Simulation summary

With PBEsol, we obtain for a (010) surface slab of CoCuSi₂ (about 11 Å thick (on the ordered crystal's own axes), with Ag for the outermost Cu) a calculated band gap of 0.00 eV.